[DFT (r2SCAN)] LiNiZn2 intermetallic (#225): room-temperature resistivity = 5.3 μΩ cm